Simulation summary

GaTeI (P2$_1$/c), Sb dopant on a Te site (SbTe); the study of a defect (r2SCAN+rVV10, against HSE06's band edges, with one trapped carrier's self-interaction removed); formation energy of the defect with the Fermi level at mid-gap, under growth conditions that favour it: 0.55 eV
KLa2AuO4 (P-3m1), interstitial H; the study of a defect (r2SCAN, against HSE06's band edges); formation energy of the defect with the Fermi level at mid-gap, under growth conditions that favour it: 1.43 eV
MgGa$_4$SnTe$_4$I$_4$ (P3m1), H at an interstitial site (H$_{\mathrm{i}}$); the study of a defect (r2SCAN+rVV10, against HSE06's band edges); formation energy of the defect with the Fermi level at mid-gap, under growth conditions that favour it: 1.17 eV
Ca3SiO (Pnma), La on Ca's site; the study of a defect (r2SCAN+rVV10, against HSE06's band edges); formation energy of the defect with the Fermi level at mid-gap, under growth conditions that favour it: 0.49 eV